Relaxed structures from a DFT study of the reaction O-H* + AlMe2Cl → O-AlMe2* + HCl (first ligand exchange) on α-cristobalite SiO2(101) with 4.9 single silanols per nm²

They can include metastable forms, forms that only their symmetry keeps from distorting, and reference structures, such as a clean host or a free molecule. Many lattices were held, and may come from another functional. Learned potentials proposed many of the starting structures, and made any amorphous part.

A slab (1 Al, 2 C, 1 Cl, 22 H, 64 O and 32 Si atoms), relaxed in r2SCAN+rVV10 with the first 40 atoms held:
122
Lattice="12.8567 0 0 -2.0524 12.6918 0 0 0 25" pbc="T T F"
H 7.08 2.814 6
H 3.353 5.987 6
H -0.375 9.16 6
H 8.755 12.333 6
H 1.73 0.184 6.474
H 10.859 3.357 6.474
H 7.132 6.53 6.474
H 3.405 9.703 6.474
O 5.86 1.102 7.332
O 2.133 4.275 7.332
O 11.262 7.448 7.332
O 7.535 10.621 7.332
Si 6.589 2.542 7.355
Si 2.862 5.715 7.355
Si -0.866 8.888 7.355
Si 8.264 12.061 7.355
Si 2.254 0.295 7.843
O 9.267 0.518 7.774
Si 11.383 3.467 7.843
O 5.539 3.691 7.774
Si 7.656 6.64 7.843
O 1.812 6.864 7.774
Si 3.929 9.813 7.843
O 10.941 10.037 7.774
O 0 2.816 7.898
O 9.129 5.989 7.898
O 5.402 9.162 7.898
O 1.675 12.335 7.898
Si 5.232 0.017 8.345
O 2.383 1.84 8.29
Si 1.505 3.19 8.345
O 11.512 5.013 8.29
Si 10.634 6.363 8.345
O 7.785 8.186 8.29
Si 6.907 9.536 8.345
O 4.058 11.358 8.29
O 7.806 2.577 8.414
O 4.078 5.75 8.414
O 0.351 8.923 8.414
O 9.481 12.096 8.414
Si 9.108 1.719 8.854
O 10.409 2.676 8.868
Si 5.38 4.896 8.857
O 6.684 5.848 8.865
Si 1.65 8.065 8.853
O 2.954 9.021 8.866
Si 10.776 11.236 8.851
O -0.774 12.188 8.867
O 1.52 3.835 9.819
O 10.66 7.007 9.822
O 6.975 10.192 9.811
O 5.216 0.621 9.852
O 1.454 7.489 10.35
O 10.528 10.651 10.334
O 8.928 1.144 10.357
O 5.201 4.359 10.373
O 5.498 8.481 11.144
O 0.123 2.129 11.246
O 9.246 5.305 11.23
Si 6.29 9.891 11.227
Si 4.574 0.392 11.321
Si 0.866 3.57 11.265
Si 10.002 6.739 11.265
O 1.693 11.697 11.324
O 5.244 11.083 11.546
O -0.179 4.755 11.608
O 8.959 7.923 11.609
O 3.627 1.636 11.715
Si 9.428 1.339 11.888
Si 5.686 4.569 11.908
Si 1.935 7.688 11.885
Si 11.049 10.818 11.858
O -0.349 10.153 12.001
O 10.9 0.738 12.13
O 7.155 3.948 12.144
O 3.423 7.097 12.096
O 9.506 2.894 12.298
O 5.808 6.133 12.316
Si 4.959 7.504 12.331
O 2.043 9.247 12.29
O -1.652 12.378 12.251
O 5.783 0.348 12.413
Si 12.458 1.083 12.381
O 2.039 3.633 12.37
Si 8.708 4.295 12.387
O 11.166 6.775 12.387
O 7.416 9.917 12.381
Si 1.155 10.597 12.398
Si -0.383 5.893 12.747
Si 5.074 12.209 12.68
O 8.379 0.512 12.823
Si 3.359 2.809 12.81
O 0.908 6.866 12.827
Si 8.736 9.051 12.754
O 10.005 10.048 12.829
O 4.639 3.798 12.864
O 5.164 8.334 13.732
O -0.168 1.751 13.845
O 8.946 4.997 13.838
O 1.256 11.258 13.863
H 4.933 10.352 13.977
O 4.916 11.329 14.099
H 0.731 1.701 14.203
H 9.852 4.951 14.179
O -0.756 5.198 14.171
H 6.017 8.208 14.175
O 8.367 8.344 14.172
O 2.961 2.234 14.268
H -0.297 4.387 14.416
H 8.74 7.473 14.35
H 1.664 10.774 14.604
H 3.641 1.777 14.791
H 4.579 0.354 14.974
H 5.923 1.526 15.12
C 5.392 0.708 15.619
Al 4.399 11.778 15.917
Cl 3.048 10.085 16.196
H 4.969 1.09 16.554
H 6.754 12.442 16.66
H 6.542 10.7 16.824
C 6.039 11.664 16.95
H 5.855 11.785 18.023

A slab (1 Al, 2 C, 1 Cl, 22 H, 64 O and 32 Si atoms), relaxed in r2SCAN+rVV10 with the first 40 atoms held:
122
Lattice="12.8567 0 0 -2.0524 12.6918 0 0 0 25" pbc="T T F"
H 7.08 2.814 6
H 3.353 5.987 6
H -0.375 9.16 6
H 8.755 12.333 6
H 1.73 0.184 6.474
H 10.859 3.357 6.474
H 7.132 6.53 6.474
H 3.405 9.703 6.474
O 5.86 1.102 7.332
O 2.133 4.275 7.332
O 11.262 7.448 7.332
O 7.535 10.621 7.332
Si 6.589 2.542 7.355
Si 2.862 5.715 7.355
Si -0.866 8.888 7.355
Si 8.264 12.061 7.355
Si 2.254 0.294 7.843
O 9.266 0.518 7.774
Si 11.383 3.467 7.843
O 5.539 3.691 7.774
Si 7.656 6.64 7.843
O 1.812 6.864 7.774
Si 3.929 9.813 7.843
O 10.942 10.037 7.774
O 0 2.816 7.898
O 9.129 5.989 7.898
O 5.402 9.162 7.898
O 1.675 12.335 7.898
Si 5.232 0.017 8.345
O 2.383 1.84 8.29
Si 1.505 3.19 8.345
O 11.512 5.013 8.29
Si 10.634 6.363 8.345
O 7.785 8.186 8.29
Si 6.907 9.536 8.345
O 4.058 11.358 8.29
O 7.806 2.577 8.414
O 4.078 5.75 8.414
O 0.351 8.923 8.414
O 9.48 12.096 8.414
Si 1.645 8.064 8.849
Si 10.776 11.238 8.849
Si 9.109 1.72 8.854
O 10.41 2.675 8.867
Si 5.379 4.897 8.861
O 6.684 5.847 8.865
O 2.954 9.015 8.869
O -0.773 12.189 8.866
O 1.539 3.838 9.818
O 10.658 7.01 9.82
O 7 10.159 9.825
O 5.23 0.608 9.858
O 1.4 7.475 10.332
O 10.53 10.661 10.332
O 8.93 1.151 10.36
O 5.193 4.384 10.386
O 0.145 2.108 11.212
O 9.257 5.298 11.225
O 5.529 8.457 11.186
Si 4.603 0.358 11.33
Si 0.886 3.548 11.258
Si 10.012 6.734 11.268
Si 6.338 9.859 11.254
O 1.736 11.655 11.33
O 5.3 11.068 11.549
O -0.17 4.718 11.607
O 8.972 7.912 11.633
O 3.645 1.591 11.73
Si 11.064 10.826 11.85
Si 9.44 1.348 11.888
Si 5.674 4.577 11.926
Si 1.908 7.638 11.856
O 3.393 7.016 11.993
O -0.336 10.147 11.97
O 10.915 0.748 12.116
O 7.15 3.966 12.135
O 9.503 2.901 12.309
Si 4.895 7.493 12.324
O 2.041 9.19 12.285
O -1.625 12.383 12.253
O 5.81 0.312 12.426
Si 12.475 1.083 12.363
O 2.053 3.591 12.371
Si 8.704 4.303 12.386
O 5.76 6.13 12.392
O 11.186 6.75 12.378
O 7.441 9.861 12.427
Si 1.17 10.553 12.385
Si -0.383 5.851 12.75
Si 5.116 12.191 12.681
O 8.403 0.515 12.827
Si 3.372 2.77 12.815
O 0.912 6.819 12.832
Si 8.794 9.031 12.802
O 10.023 10.078 12.825
O 4.647 3.763 12.87
O 4.983 8.411 13.68
O -0.155 1.78 13.817
O 8.908 5.016 13.835
H 5.089 10.322 13.927
O 1.267 11.185 13.865
O 4.991 11.291 14.091
H 0.737 1.713 14.19
H 9.814 5.037 14.178
O -0.755 5.141 14.165
O 2.978 2.19 14.275
H -0.393 4.263 14.334
H 8.48 7.404 14.299
O 8.667 8.349 14.256
H 4.397 8.255 14.435
H 1.667 10.654 14.575
H 3.641 1.7 14.786
H 4.494 0.175 15.072
H 5.852 1.327 15.24
C 5.328 0.486 15.711
Al 4.41 11.592 15.901
Cl 3.164 9.761 16.009
H 4.932 0.831 16.671
H 6.562 10.538 16.8
H 6.681 12.296 16.837
C 5.998 11.455 17.005
H 5.757 11.447 18.073

A slab (1 Al, 2 C, 1 Cl, 22 H, 64 O and 32 Si atoms), relaxed in r2SCAN+rVV10 with the first 40 atoms held:
122
Lattice="12.8567 0 0 -2.0524 12.6918 0 0 0 25" pbc="T T F"
H 7.08 2.814 6
H 3.353 5.987 6
H -0.375 9.16 6
H 8.755 12.333 6
H 1.73 0.184 6.474
H 10.859 3.357 6.474
H 7.132 6.53 6.474
H 3.405 9.703 6.474
O 5.86 1.102 7.332
O 2.133 4.275 7.332
O 11.262 7.448 7.332
O 7.535 10.621 7.332
Si 6.589 2.542 7.355
Si 2.862 5.715 7.355
Si -0.866 8.888 7.355
Si 8.264 12.061 7.355
Si 2.254 0.295 7.843
O 9.267 0.518 7.774
Si 11.383 3.467 7.843
O 5.539 3.691 7.774
Si 7.656 6.64 7.843
O 1.812 6.864 7.774
Si 3.929 9.813 7.843
O 10.941 10.037 7.774
O 0 2.816 7.898
O 9.129 5.989 7.898
O 5.402 9.162 7.898
O 1.675 12.335 7.898
Si 5.232 0.017 8.345
O 2.383 1.84 8.29
Si 1.505 3.19 8.345
O 11.512 5.013 8.29
Si 10.634 6.363 8.345
O 7.785 8.186 8.29
Si 6.907 9.536 8.345
O 4.058 11.358 8.29
O 7.806 2.577 8.414
O 4.078 5.75 8.414
O 0.351 8.923 8.414
O 9.481 12.096 8.414
Si 9.099 1.718 8.849
Si 5.374 4.892 8.848
O 10.409 2.669 8.869
O 6.682 5.843 8.866
Si 1.655 8.067 8.853
O 2.956 9.022 8.867
Si 10.781 11.243 8.86
O -0.77 12.192 8.865
O 5.255 0.663 9.821
O 1.597 3.813 9.825
O 6.942 10.183 9.818
O 10.634 6.954 9.858
O 8.855 1.129 10.332
O 5.129 4.314 10.331
O 1.476 7.498 10.359
O 10.592 10.729 10.384
O 0.13 2.108 11.188
O 5.545 8.454 11.211
O 1.8 11.646 11.227
Si 4.61 0.388 11.27
Si 0.937 3.511 11.254
O 9.192 5.306 11.327
Si 10.006 6.702 11.329
Si 6.287 9.893 11.258
O 3.571 1.567 11.635
O -0.103 4.719 11.55
O 5.233 11.065 11.607
O 9.047 7.933 11.73
Si 5.663 4.481 11.849
Si 9.363 1.293 11.856
Si 1.986 7.694 11.886
Si 11.074 10.919 11.924
O 10.848 0.669 11.993
O 7.119 3.801 11.971
O 3.461 7.094 12.115
O -0.306 10.306 12.129
O 5.831 6.038 12.25
Si 12.351 1.143 12.325
O 9.497 2.843 12.286
O 2.048 9.247 12.308
O 5.784 0.402 12.379
O 2.04 3.518 12.427
Si 8.627 4.207 12.384
O 11.212 6.654 12.426
Si 5.021 7.429 12.362
O 7.455 9.934 12.371
Si 1.246 10.648 12.385
O -1.694 12.472 12.392
Si -0.285 5.844 12.681
O 8.368 0.474 12.832
Si 3.393 2.688 12.802
O 4.621 3.735 12.825
O 0.948 6.861 12.825
Si 8.774 9.112 12.815
Si 5.021 12.196 12.751
O 10.048 10.106 12.869
O 12.44 2.06 13.682
O 5.249 8.125 13.816
O 1.443 11.358 13.836
H -0.307 3.978 13.931
O 8.726 4.843 13.863
O -0.405 4.947 14.095
H 6.142 8.06 14.187
H 2.347 11.379 14.185
O 4.655 11.485 14.167
H 3.066 1.068 14.304
O 3.267 2.009 14.258
O 8.38 8.532 14.275
H 5.015 10.605 14.331
H 11.852 1.904 14.435
H 9.127 4.316 14.575
H 9.043 8.042 14.785
H 9.932 6.538 15.04
H 11.277 7.694 15.276
C 10.744 6.84 15.712
Al 11.875 5.251 15.906
Cl 10.623 3.426 16.015
H 10.315 7.162 16.666
H 1.173 4.199 16.796
H 1.287 5.957 16.836
C 0.608 5.114 17.007
H 0.375 5.104 18.077

A slab (1 Al, 2 C, 21 H, 64 O and 32 Si atoms), relaxed in r2SCAN+rVV10 with the first 40 atoms held:
120
Lattice="12.8567 0 0 -2.0524 12.6918 0 0 0 25" pbc="T T F"
H 7.08 2.814 6
H 3.353 5.987 6
H -0.375 9.16 6
H 8.755 12.333 6
H 1.73 0.184 6.474
H 10.859 3.357 6.474
H 7.132 6.53 6.474
H 3.405 9.703 6.474
O 5.86 1.102 7.332
O 2.133 4.275 7.332
O 11.262 7.448 7.332
O 7.535 10.621 7.332
Si 6.589 2.542 7.355
Si 2.862 5.715 7.355
Si -0.866 8.888 7.355
Si 8.264 12.061 7.355
Si 2.254 0.295 7.843
O 9.267 0.518 7.774
Si 11.383 3.467 7.843
O 5.539 3.691 7.774
Si 7.656 6.64 7.843
O 1.812 6.864 7.774
Si 3.929 9.813 7.843
O 10.941 10.037 7.774
O 0 2.816 7.898
O 9.129 5.989 7.898
O 5.402 9.162 7.898
O 1.675 12.335 7.898
Si 5.232 0.017 8.345
O 2.383 1.84 8.29
Si 1.505 3.19 8.345
O 11.512 5.013 8.29
Si 10.634 6.363 8.345
O 7.785 8.186 8.29
Si 6.907 9.536 8.345
O 4.058 11.358 8.29
O 7.806 2.577 8.414
O 4.078 5.75 8.414
O 0.351 8.923 8.414
O 9.481 12.096 8.414
Si 9.105 1.718 8.857
O 10.407 2.673 8.867
Si 5.379 4.894 8.855
O 6.682 5.848 8.865
Si 1.65 8.065 8.853
O 2.955 9.02 8.865
Si 10.782 11.237 8.857
O -0.776 12.198 8.863
O 5.225 0.668 9.824
O 1.511 3.839 9.819
O 10.645 7.003 9.825
O 6.953 10.188 9.815
O 1.454 7.476 10.343
O 8.907 1.144 10.36
O 5.188 4.346 10.366
O 10.607 10.654 10.354
O 0.028 2.196 11.238
O 5.456 8.516 11.181
Si 6.253 9.925 11.233
O 1.68 11.727 11.237
Si 4.527 0.44 11.261
Si 0.818 3.612 11.252
O 9.186 5.346 11.253
Si 9.965 6.769 11.265
O 5.217 11.133 11.532
O 3.554 1.676 11.616
O -0.195 4.829 11.57
O 8.942 7.979 11.589
Si 9.37 1.353 11.901
Si 5.64 4.568 11.907
Si 1.911 7.728 11.878
Si 11.066 10.88 11.897
O 3.387 7.122 12.139
O 10.841 0.762 12.17
O 7.107 3.958 12.178
O 2.035 9.294 12.214
O -0.328 10.281 12.193
O -1.695 12.456 12.241
O 9.452 2.914 12.291
O 5.761 6.135 12.296
O 5.725 0.448 12.368
Si 12.395 1.143 12.381
O 1.975 3.648 12.38
Si 8.66 4.317 12.401
O 11.12 6.806 12.398
Si 4.929 7.516 12.355
O 7.384 9.959 12.387
Si 1.227 10.688 12.425
Si -0.41 5.94 12.735
Si 8.719 9.103 12.738
Si 4.98 12.259 12.656
O 8.314 0.524 12.834
Si 3.299 2.802 12.76
O 4.577 3.792 12.847
O 0.861 6.936 12.825
O 9.982 10.106 12.825
O -0.21 1.825 13.839
O 5.173 8.296 13.775
O 1.598 11.347 13.821
O 8.912 5.006 13.856
O 4.581 11.404 14.048
O -0.761 5.203 14.145
H 4.919 10.488 14.087
H 0.7 1.776 14.17
O 2.902 2.136 14.184
H 9.825 4.969 14.181
H 6.057 8.191 14.159
O 8.358 8.384 14.155
H -0.348 4.349 14.323
H 8.755 7.524 14.337
H 3.53 1.563 14.644
Al 2.844 11.45 15.05
H 5.392 1.34 15.223
H 2.978 8.911 15.485
C 5.048 0.531 15.883
C 3.052 9.818 16.096
H 4.142 0.876 16.399
H 4.006 9.763 16.634
H 5.81 0.469 16.67
H 2.267 9.745 16.858

A slab (1 Al, 2 C, 21 H, 64 O and 32 Si atoms), relaxed in r2SCAN+rVV10 with the first 40 atoms held:
120
Lattice="12.8567 0 0 -2.0524 12.6918 0 0 0 25" pbc="T T F"
H 7.08 2.814 6
H 3.353 5.987 6
H -0.375 9.16 6
H 8.755 12.333 6
H 1.73 0.184 6.474
H 10.859 3.357 6.474
H 7.132 6.53 6.474
H 3.405 9.703 6.474
O 5.86 1.102 7.332
O 2.133 4.275 7.332
O 11.262 7.448 7.332
O 7.535 10.621 7.332
Si 6.589 2.542 7.355
Si 2.862 5.715 7.355
Si -0.866 8.888 7.355
Si 8.264 12.061 7.355
Si 2.254 0.295 7.843
O 9.267 0.518 7.774
Si 11.383 3.467 7.843
O 5.539 3.691 7.774
Si 7.656 6.64 7.843
O 1.812 6.864 7.774
Si 3.929 9.813 7.843
O 10.941 10.037 7.774
O 0 2.816 7.898
O 9.129 5.989 7.898
O 5.402 9.162 7.898
O 1.675 12.335 7.898
Si 5.232 0.017 8.345
O 2.383 1.84 8.29
Si 1.505 3.19 8.345
O 11.512 5.013 8.29
Si 10.634 6.363 8.345
O 7.785 8.186 8.29
Si 6.907 9.536 8.345
O 4.058 11.358 8.29
O 7.806 2.577 8.414
O 4.078 5.75 8.414
O 0.351 8.923 8.414
O 9.481 12.096 8.414
Si 9.105 1.718 8.856
O 10.407 2.674 8.867
Si 5.379 4.894 8.855
O 6.682 5.849 8.865
Si 1.651 8.065 8.852
O 2.955 9.02 8.865
Si 10.783 11.237 8.857
O -0.776 12.198 8.863
O 5.224 0.667 9.824
O 1.511 3.84 9.818
O 10.644 7.002 9.826
O 6.95 10.19 9.815
O 1.455 7.479 10.344
O 8.908 1.144 10.36
O 5.189 4.346 10.365
O 10.61 10.655 10.355
O 0.027 2.197 11.238
O 5.456 8.517 11.181
Si 6.252 9.926 11.234
O 1.682 11.726 11.243
Si 4.526 0.44 11.261
Si 0.816 3.613 11.251
O 9.185 5.347 11.253
Si 9.964 6.77 11.265
O 5.215 11.133 11.536
O 3.552 1.677 11.615
O -0.197 4.831 11.567
O 8.943 7.982 11.587
Si 9.371 1.353 11.901
Si 5.641 4.568 11.907
Si 1.911 7.728 11.88
Si 11.067 10.882 11.898
O 3.388 7.122 12.139
O 10.842 0.762 12.17
O 7.108 3.957 12.177
O 2.035 9.293 12.222
O -0.327 10.284 12.199
O -1.694 12.458 12.24
O 9.454 2.915 12.288
O 5.761 6.135 12.293
O 5.725 0.451 12.368
Si 12.395 1.145 12.383
O 1.974 3.652 12.377
Si 8.661 4.318 12.401
O 11.119 6.808 12.399
Si 4.93 7.516 12.354
O 7.384 9.962 12.386
Si 1.229 10.688 12.431
Si -0.412 5.941 12.734
Si 8.718 9.105 12.737
Si 4.98 12.263 12.657
O 8.315 0.527 12.834
Si 3.297 2.804 12.758
O 4.577 3.792 12.846
O 0.861 6.934 12.825
O 9.982 10.107 12.825
O -0.209 1.824 13.841
O 5.174 8.293 13.776
O 1.601 11.347 13.827
O 8.913 5.003 13.857
O -0.764 5.204 14.143
H 4.915 10.496 14.093
O 4.581 11.414 14.052
H 0.703 1.778 14.17
O 2.898 2.138 14.181
H 9.826 4.966 14.181
H 6.062 8.194 14.154
O 8.355 8.387 14.153
H -0.342 4.358 14.33
H 8.76 7.533 14.344
H 3.525 1.562 14.639
Al 2.846 11.471 15.055
H 5.389 1.363 15.213
H 3.018 8.943 15.515
C 5.046 0.558 15.878
C 3.062 9.853 16.124
H 4.141 0.906 16.392
H 5.809 0.501 16.665
H 4.005 9.821 16.681
H 2.264 9.77 16.871

A slab (1 Al, 2 C, 21 H, 64 O and 32 Si atoms), relaxed in r2SCAN+rVV10 with the first 40 atoms held:
120
Lattice="12.8567 0 0 -2.0524 12.6918 0 0 0 25" pbc="T T F"
H 7.08 2.814 6
H 3.353 5.987 6
H -0.375 9.16 6
H 8.755 12.333 6
H 1.73 0.184 6.474
H 10.859 3.357 6.474
H 7.132 6.53 6.474
H 3.405 9.703 6.474
O 5.86 1.102 7.332
O 2.133 4.275 7.332
O 11.262 7.448 7.332
O 7.535 10.621 7.332
Si 6.589 2.542 7.355
Si 2.862 5.715 7.355
Si -0.866 8.888 7.355
Si 8.264 12.061 7.355
Si 2.254 0.295 7.843
O 9.267 0.518 7.774
Si 11.383 3.467 7.843
O 5.539 3.691 7.774
Si 7.656 6.64 7.843
O 1.812 6.864 7.774
Si 3.929 9.813 7.843
O 10.941 10.037 7.774
O 0 2.816 7.898
O 9.129 5.989 7.898
O 5.402 9.162 7.898
O 1.675 12.335 7.898
Si 5.232 0.017 8.345
O 2.383 1.84 8.29
Si 1.505 3.19 8.345
O 11.512 5.013 8.29
Si 10.634 6.363 8.345
O 7.785 8.186 8.29
Si 6.907 9.536 8.345
O 4.058 11.358 8.29
O 7.806 2.577 8.414
O 4.078 5.75 8.414
O 0.351 8.923 8.414
O 9.481 12.096 8.414
Si 1.645 8.064 8.848
Si 9.105 1.718 8.857
O 10.408 2.673 8.866
Si 5.378 4.895 8.858
O 6.683 5.847 8.865
O 2.956 9.013 8.868
Si 10.784 11.237 8.856
O -0.775 12.199 8.862
O 5.236 0.662 9.827
O 1.531 3.84 9.817
O 10.643 7.005 9.824
O 6.969 10.157 9.83
O 1.393 7.466 10.325
O 8.91 1.149 10.363
O 5.178 4.366 10.374
O 10.625 10.66 10.354
O 0.054 2.173 11.209
Si 0.841 3.588 11.248
O 9.208 5.33 11.247
O 5.497 8.485 11.229
O 1.742 11.673 11.232
Si 4.559 0.401 11.268
Si 9.981 6.758 11.271
Si 6.306 9.887 11.267
O 3.564 1.614 11.64
O -0.18 4.793 11.575
O 8.96 7.959 11.621
O 5.268 11.101 11.555
Si 1.894 7.674 11.847
Si 9.388 1.352 11.901
Si 5.636 4.558 11.919
Si -1.759 10.884 11.892
O 3.367 7.023 12.007
O 10.863 0.761 12.15
O 7.111 3.957 12.15
O 2.054 9.23 12.217
O -0.296 10.274 12.177
O -1.657 12.458 12.245
O 9.458 2.91 12.308
Si 4.874 7.484 12.339
O 5.76 0.415 12.371
Si 12.417 1.137 12.365
O 1.996 3.606 12.378
Si 8.662 4.314 12.394
O 5.726 6.112 12.375
O 11.148 6.779 12.39
O 7.425 9.909 12.428
Si 1.266 10.64 12.416
Si -0.401 5.899 12.742
Si 5.023 12.237 12.662
O 8.347 0.514 12.84
Si 3.313 2.755 12.768
O 4.594 3.741 12.85
O 0.878 6.888 12.833
Si 8.785 9.082 12.788
O 10.014 10.129 12.82
O 4.986 8.347 13.727
O -0.2 1.845 13.815
O 8.868 5.018 13.849
O 1.652 11.286 13.816
O -0.746 5.154 14.147
H 5.005 10.476 14.077
O 4.637 11.382 14.061
H 0.702 1.782 14.164
O 2.919 2.106 14.202
H 9.776 5.045 14.185
O 8.654 8.394 14.242
H -0.415 4.255 14.271
H 8.486 7.446 14.276
H 4.52 8.045 14.514
H 3.535 1.515 14.654
Al 2.903 11.353 15.038
H 5.378 1.224 15.345
H 2.739 8.807 15.419
C 5.031 0.386 15.967
C 3.124 9.655 16.002
H 4.161 9.439 16.292
H 4.085 0.683 16.438
H 5.754 0.328 16.789
H 2.551 9.654 16.936

A slab (1 Al, 2 C, 21 H, 64 O and 32 Si atoms), relaxed in r2SCAN+rVV10 with the first 40 atoms held:
120
Lattice="12.8567 0 0 -2.0524 12.6918 0 0 0 25" pbc="T T F"
H 7.08 2.814 6
H 3.353 5.987 6
H -0.375 9.16 6
H 8.755 12.333 6
H 1.73 0.184 6.474
H 10.859 3.357 6.474
H 7.132 6.53 6.474
H 3.405 9.703 6.474
O 5.86 1.102 7.332
O 2.133 4.275 7.332
O 11.262 7.448 7.332
O 7.535 10.621 7.332
Si 6.589 2.542 7.355
Si 2.862 5.715 7.355
Si -0.866 8.888 7.355
Si 8.264 12.061 7.355
Si 2.254 0.294 7.843
O 9.266 0.518 7.774
Si 11.383 3.467 7.843
O 5.539 3.691 7.774
Si 7.656 6.64 7.843
O 1.812 6.864 7.774
Si 3.929 9.813 7.843
O 10.942 10.037 7.774
O 0 2.816 7.898
O 9.129 5.989 7.898
O 5.402 9.162 7.898
O 1.675 12.335 7.898
Si 5.232 0.017 8.345
O 2.383 1.84 8.29
Si 1.505 3.19 8.345
O 11.512 5.013 8.29
Si 10.634 6.363 8.345
O 7.785 8.186 8.29
Si 6.907 9.536 8.345
O 4.058 11.358 8.29
O 7.806 2.577 8.414
O 4.078 5.75 8.414
O 0.351 8.923 8.414
O 9.48 12.096 8.414
Si 9.105 1.718 8.857
O 10.407 2.674 8.868
Si 5.379 4.895 8.855
O 6.682 5.849 8.866
Si 1.651 8.065 8.853
O 2.955 9.02 8.865
Si 10.782 11.237 8.856
O -0.776 12.198 8.864
O 5.227 0.672 9.823
O 1.51 3.839 9.819
O 10.641 7.002 9.827
O 6.953 10.193 9.814
O 1.46 7.478 10.345
O 8.909 1.139 10.359
O 5.192 4.347 10.366
O 10.608 10.651 10.351
O 5.456 8.523 11.181
Si 6.251 9.932 11.231
O 1.672 11.741 11.233
Si 4.525 0.45 11.258
O 0.013 2.217 11.251
Si 0.815 3.626 11.255
O 9.181 5.358 11.269
Si 9.963 6.78 11.27
O 5.213 11.139 11.53
O 3.557 1.69 11.613
O -0.186 4.854 11.57
O 8.946 7.996 11.59
Si 9.369 1.352 11.901
Si 5.643 4.573 11.908
Si 1.916 7.741 11.879
Si 11.068 10.89 11.891
O 10.839 0.76 12.177
O 7.107 3.961 12.185
O 3.39 7.134 12.151
O 2.041 9.309 12.203
O -0.329 10.287 12.194
O -1.689 12.468 12.218
O 9.453 2.915 12.279
O 5.763 6.141 12.29
O 5.72 0.452 12.369
Si 12.393 1.149 12.385
O 1.974 3.658 12.382
Si 8.662 4.317 12.409
O 11.119 6.821 12.402
Si 4.935 7.522 12.357
O 7.381 9.972 12.385
Si 1.226 10.698 12.42
Si -0.406 5.962 12.736
Si 8.719 9.123 12.737
Si 4.976 12.264 12.656
O 8.311 0.529 12.835
Si 3.299 2.813 12.759
O 4.576 3.804 12.849
O 0.862 6.96 12.831
O 9.982 10.125 12.824
O 5.186 8.299 13.778
O 1.596 11.353 13.817
O -0.21 1.804 13.852
O 8.916 4.982 13.873
O 4.578 11.407 14.047
O -0.758 5.23 14.148
H 4.917 10.491 14.085
H 0.705 1.766 14.173
O 2.904 2.144 14.182
H 9.831 4.956 14.189
H 6.076 8.2 14.151
O 8.351 8.416 14.158
H -0.301 4.409 14.363
H 8.8 7.595 14.388
H 3.532 1.568 14.639
Al 2.841 11.455 15.047
H 5.381 1.342 15.227
H 3.051 8.919 15.482
C 5.037 0.532 15.886
C 3.036 9.824 16.099
H 4.125 0.872 16.394
H 5.794 0.476 16.678
H 3.946 9.81 16.712
H 2.196 9.712 16.794

A slab (1 Al, 2 C, 21 H, 64 O and 32 Si atoms), relaxed in r2SCAN+rVV10 with the first 40 atoms held:
120
Lattice="12.8567 0 0 -2.0524 12.6918 0 0 0 25" pbc="T T F"
H 7.08 2.814 6
H 3.353 5.987 6
H -0.375 9.16 6
H 8.755 12.333 6
H 1.73 0.184 6.474
H 10.859 3.357 6.474
H 7.132 6.53 6.474
H 3.405 9.703 6.474
O 5.86 1.102 7.332
O 2.133 4.275 7.332
O 11.262 7.448 7.332
O 7.535 10.621 7.332
Si 6.589 2.542 7.355
Si 2.862 5.715 7.355
Si -0.866 8.888 7.355
Si 8.264 12.061 7.355
Si 2.254 0.295 7.843
O 9.267 0.518 7.774
Si 11.383 3.467 7.843
O 5.539 3.691 7.774
Si 7.656 6.64 7.843
O 1.812 6.864 7.774
Si 3.929 9.813 7.843
O 10.941 10.037 7.774
O 0 2.816 7.898
O 9.129 5.989 7.898
O 5.402 9.162 7.898
O 1.675 12.335 7.898
Si 5.232 0.017 8.345
O 2.383 1.84 8.29
Si 1.505 3.19 8.345
O 11.512 5.013 8.29
Si 10.634 6.363 8.345
O 7.785 8.186 8.29
Si 6.907 9.536 8.345
O 4.058 11.358 8.29
O 7.806 2.577 8.414
O 4.078 5.75 8.414
O 0.351 8.923 8.414
O 9.481 12.096 8.414
Si 9.105 1.718 8.857
O 10.407 2.674 8.868
Si 5.379 4.895 8.855
O 6.682 5.849 8.865
Si 1.651 8.065 8.852
O 2.955 9.02 8.865
Si 10.783 11.237 8.856
O -0.776 12.198 8.864
O 5.225 0.667 9.824
O 1.511 3.835 9.821
O 10.642 7.002 9.826
O 6.955 10.191 9.813
O 1.456 7.476 10.342
O 8.907 1.143 10.36
O 5.19 4.35 10.367
O 10.607 10.653 10.353
O 0.022 2.2 11.247
O 5.463 8.514 11.175
Si 6.255 9.925 11.229
O 1.677 11.731 11.239
Si 4.527 0.441 11.262
Si 0.818 3.612 11.256
O 9.193 5.342 11.26
Si 9.967 6.768 11.268
O 5.214 11.13 11.528
O 3.559 1.68 11.619
O -0.19 4.835 11.573
O 8.942 7.976 11.594
Si 9.37 1.347 11.902
Si 5.644 4.571 11.908
Si 1.916 7.73 11.877
Si 11.068 10.879 11.895
O 3.393 7.124 12.138
O 10.841 0.755 12.171
O 7.11 3.959 12.177
O 2.041 9.297 12.209
O -0.328 10.277 12.192
O -1.692 12.454 12.238
O 9.452 2.908 12.294
O 5.766 6.137 12.299
O 5.725 0.445 12.37
Si 12.394 1.14 12.386
O 1.975 3.647 12.384
Si 8.664 4.313 12.406
O 11.125 6.811 12.398
Si 4.935 7.518 12.352
O 7.385 9.963 12.383
Si 1.227 10.687 12.424
Si -0.405 5.947 12.736
Si 8.718 9.106 12.738
Si 4.979 12.254 12.655
O 8.315 0.517 12.834
Si 3.303 2.806 12.763
O 4.58 3.797 12.848
O 0.867 6.941 12.827
O 9.984 10.105 12.824
O -0.213 1.809 13.848
O 5.178 8.305 13.77
O 1.597 11.34 13.823
O 8.913 4.994 13.864
O 4.581 11.393 14.044
O -0.757 5.215 14.149
H 6.065 8.205 14.15
H 4.912 10.472 14.071
H 0.697 1.762 14.18
O 2.914 2.141 14.189
H 9.827 4.965 14.184
O 8.347 8.4 14.158
H -0.326 4.376 14.344
H 8.767 7.558 14.368
H 3.547 1.575 14.65
Al 2.848 11.439 15.049
H 5.392 1.326 15.24
H 2.985 8.902 15.477
C 5.044 0.514 15.894
C 3.046 9.805 16.094
H 4.128 0.851 16.397
H 3.99 9.749 16.65
H 5.794 0.456 16.692
H 2.246 9.727 16.84
